Calculated properties

At the SCAN level, a neutral Mg vacancy in Mg2PtSi [P63/mmc] (32-atom cell, from the pure elements) (remark: doubtful: it includes the strain energy of another functional's geometry) shows a formation energy of -0.30 eV.
At the r2SCAN level, a neutral vacancy on the silicon sublattice (VSi) (site 1 of 2) in GeSi₃O₈ [Cmmm, No. 65] (24-atom cell, from the pure elements) (remark: doubtful: it includes the strain energy of another functional's geometry) shows a formation energy of 14.78 eV.